Computed values

formula, case, functional, remark, result
reaction Ni(Cp)* + H* → Ni* + CpH* on Ni/Si-terminated NiSi(111), -, r2SCAN+rVV10//rev-vdW-DF2, this method puts whole depositions too far uphill, reaction energy with each species adsorbed separately 0.08 eV
reaction P2* → 2 P* on Ru/Si-terminated CsCl-type RuSi(110), -, optB88-vdW//rev-vdW-DF2, not checked against measurements, reaction energy with each species adsorbed separately -0.02 eV
elementary step H2(ads) + O(ads) → OH(ads) + H(ads) on Mo(111), -, optB88-vdW//rev-vdW-DF2, not checked against measurements, reaction energy with each species adsorbed separately -0.30 eV
elementary step *Al(CH3)2 + *RuCl4 → *Al(CH3)2Cl + *RuCl3 on the Ru(0001) surface, -, rev-vdW-DF2, this method puts whole depositions too far uphill, reaction energy with each species adsorbed separately 0.42 eV
reaction AlHCl2(a) → AlHCl(a) + Cl(a) on Al-terminated γ-TiAl(110), -, optB88-vdW//rev-vdW-DF2, this method puts whole depositions too far uphill, reaction energy with each species adsorbed separately 0.30 eV
"Ta(NH2)Cl_ads → Ta(HCl)(NH)_ads on TaN(10-11) (ε phase, N surface termination)", -, rev-vdW-DF2, this method puts whole depositions too far uphill, reaction energy with each species adsorbed separately 2.42 eV
a-SiO2 with a surface OH coverage of 4.1 per nm², "reaction O-H* + Hf(NEtMe)4 → O-Hf(NEtMe)3* + HNEtMe (Hf(NEtMe)4 = tetrakis(ethylmethylamido)hafnium) at a full inhibitor layer of (dimethylamino)trimethylsilane (bound by SiMe3(NMe2) + H* → SiC3H9* + C2H7N; 2.8 per nm²), 1.45 nm² periodic slab model", ωB97M-V//r2SCAN+rVV10, not checked against measurements; one patch of a glass that a learned potential made; the slab has a lower form, "reaction energy to the adsorbed products, relative to the separated reactants 0.28 eV"
fragmentation of adsorbed SiCl2N(CH3)2 into N(CH3)2 and SiCl2 adspecies on Si-terminated TaSi2(10-12), -, optB88-vdW//rev-vdW-DF2, not checked against measurements, reaction energy with each species adsorbed separately 0.31 eV
scission of surface-bound Ti(NH3)F3 into surface-bound TiF3 and NH3 on the N/Ti termination of TiN(100), -, rev-vdW-DF2, this method puts whole depositions too far uphill, reaction energy with each species adsorbed separately 0.35 eV
the reaction IrCl2* → IrCl* + Cl* on Ir(111), -, rev-vdW-DF2, this method puts whole depositions too far uphill; a bond is so stretched that an adsorbate may be little more than its pieces, reaction energy with each species adsorbed separately -0.23 eV
"loss of one Cl atom from adsorbed AlCl2F to the Al/Ni-terminated NiAl(110) surface, leaving AlClF* and Cl*", -, RPBE//rev-vdW-DF2, this method puts whole depositions too far uphill, reaction energy with each species adsorbed separately 0.37 eV
bare Co(0001) slab, "reaction [C4H9S]* + HfCl4 → Cl* + [C4H9S]HfCl3 at a full inhibitor layer of butanethiol (bound by BuSH → C4H9S* + ½ H2; 6.1 per nm²), 1.47 nm² periodic slab model", r2SCAN+rVV10, not checked against measurements, "reaction energy to the adsorbed products, relative to the separated reactants 0.41 eV"
bare Cu(111) slab, "reaction BuNH2 → C4H10N* + H* (by C-H scission; BuNH2 = butylamine), 0.88 nm² periodic slab model", optB88-vdW//r2SCAN+rVV10, not checked against measurements; the product is barely a minimum, "reaction energy to the adsorbed products, relative to the separated reactants 0.19 eV"
the reaction CNH* → CN* + H* on Si-terminated tetragonal MoSi2(112), -, RPBE//rev-vdW-DF2, not checked against measurements, reaction energy with each species adsorbed separately -0.63 eV
Si32P4O74 model of phosphosilicate glass with one phosphorus atom per eight silicon atoms, "reaction P=O + HF → P(F)-OH of one molecule with one P=O bond, at a representative 1.45 Å P=O bond, attack at the P of the PO₄ unit with bonds of 1.45, 1.55, 1.55 and 1.59 Å, double-bond O linked to 1 P", r2SCAN on r2SCAN+rVV10 geometries, the same calculation in r2SCAN+rVV10 missed its lab check on reaction energies; the glass is a bond-switching model, "reaction energy ΔE referenced to the isolated molecule and the bare glass, negative if favorable 0.21 eV"
the reaction CH3CCH* → CH2CCH* + H* on W(110), -, RPBE//rev-vdW-DF2, not checked against measurements, reaction energy with each species adsorbed separately 0.18 eV
Mo(NH)F2* rearrangement to Mo(HF)NF* over Mo/N-terminated β-Mo2N(001), -, optB88-vdW//rev-vdW-DF2, this method puts whole depositions too far uphill, reaction energy with each species adsorbed separately 1.82 eV
reaction Al(CH3)(Cp)* → Al(CH3)* + (Cp)* on Al/Ir-terminated IrAl(110), -, rev-vdW-DF2, this method puts whole depositions too far uphill, reaction energy with each species adsorbed separately 0.14 eV
"hydroxyl-terminated α-Al2O3(0001), 15.3 bridging OH per nm²", "reaction O-H* + O-SiHCl2* → (O)2SiHCl* + HCl (later ligand exchange; following O-H* + SiHCl3 → O-SiHCl2* + HCl; the grafted Si is bonded to one O of the surface), 1.37 nm² simulation cell", r2SCAN+rVV10, not checked against measurements, "reaction energy ΔEr to the isolated products 0.64 eV; ΔE_rxn (adsorbed products, before desorption) 0.30 eV; desorption energy of the gas-phase product 0.35 eV"
4H-polytype SiC(11-20) covered by H, "reaction H* + H* → H2(g) (recombinative desorption) at two bonded surface atoms (Si-H and C-H), 1.07 nm² simulation cell", HSE06-D3(BJ)//r2SCAN+rVV10, not checked against measurements, "reaction energy ΔEr to the isolated products 3.15 eV; ΔE_rxn (adsorbed products, before desorption) 3.04 eV; desorption energy of the gas-phase product 0.12 eV"
"clean strained Ge(001)-(2×1), ε∥ = +1.5%", "reaction BH3(g) → BH2* + H* (dissociative adsorption) at the two atoms of one dimer (bare Ge and bare Ge), 2.64 nm² simulation cell", r2SCAN+rVV10, not checked against measurements; other bonds change too, reaction energy relative to the separated reactants -1.54 eV
dissociation of adsorbed CF2O into adsorbed CF2 and O on Rh(211), -, RPBE//rev-vdW-DF2, not checked against measurements, reaction energy with each species adsorbed separately -0.38 eV
the reaction SiClF2* → SiClF* + F* on Si-terminated CoSi2(111), -, RPBE//rev-vdW-DF2, not checked against measurements, reaction energy with each species adsorbed separately 0.40 eV
"reaction CHNH(a) → CNH(a) + H(a) on IrSi(011), Si termination, b < a < c axis convention", -, RPBE//rev-vdW-DF2, not checked against measurements, reaction energy with each species adsorbed separately 0.48 eV